Computed values

When the surface reaction SiH$_4$_ad → SiH$_3$_ad + H_ad on Si-terminated NbSi$_2$(10$\bar{1}$2) in the presence of 5.2 coadsorbed I per nm² (supercell area of 1.53 nm²) is calculated with rev-vdW-DF2 (remark: this method missed its lab check on clean surfaces' barriers; the layer rearranges into a higher form than its reference, and a lower one may exist; an adsorbed state may be short-lived; the surface itself rearranges), the reverse activation barrier from the separately adsorbed products is 0.74 eV.